Simulation summary

r2SCAN+U gives Cr7Ca8TlF40 (space group P-1) an energy of formation of -3.47 eV/atom. DFT-HSE06 predicts that V8CrIn7O32 (space group C2/m) has an energy of formation of -2.15 eV/atom. r2SCAN+rVV10 predicts that CdMg5S6 (space group P31m) has an energy of formation of -1.50 eV/atom. r2SCAN+D4 gives Ta6TeSe2 (space group C2/m) an energy of formation of -0.44 eV/atom. revTPSS gives Ta3W5 (space group Im-3m) an energy of formation of -0.10 eV/atom. r2SCANh gives WCr11Si24 (space group F222) an energy of formation of -0.14 eV/atom. DFT (LDA) predicts that Cu7Ge (space group Fm-3m) has an energy of formation of -0.01 eV/atom. DFT-r2SCAN gives DyRhGe (space group Pnma) an energy of formation of -1.07 eV/atom. DFT-r2SCAN predicts that Na8Li16In48N (space group C2/m) (no spin) has an energy of formation of -0.24 eV/atom. DFT-r2SCAN predicts that NiZn7Cd24O32 (space group Cm) has an energy of formation of -1.26 eV/atom. r2SCAN+rVV10 predicts that Bi3SiS6 (space group Cmc21) has an energy of formation of -0.43 eV/atom. DFT-r2SCAN predicts that CaCu4P2 (space group P42/mnm) has an energy of formation of -0.51 eV/atom.